First-principles data

| compound | case | method | remark | log10(k1/s⁻¹), forward step, T = 200 °C | log10(k1/s⁻¹), forward step, T = 300 °C | log10(k1/s⁻¹), forward step, T = 400 °C |
|---|---|---|---|---|---|---|
| surface reaction Rh(cyclo[C(CHCH3)CHCHCHCH])(chd)(ads) → Rh(chd)(ads) + cyclo[C(CHCH3)CHCHCHCH](ads) on Rh(111) | chd: 1,3-cyclohexadiene | harmonic transition-state theory on RPBE//rev-vdW-DF2 | an adsorbate's ring lies on the surface, and has nearly left its metal | 7.3 | 8.4 | 9.1 |